Calculated properties

When BST 50/50 (P4/mmm) (at 3 GPa) is calculated with PBE, the lattice constant a is 3.960 Å, the lattice constant c is 7.916 Å, the density is 5.572 g/cm³ and the mean distance to the nearest neighbour is 2.131 Å.

When 1H-CaAlSi ((0001) plane strained biaxially by +0.5%) is calculated with PBE (remark: without LO-TO splitting), the top optical phonon is 436 cm-1.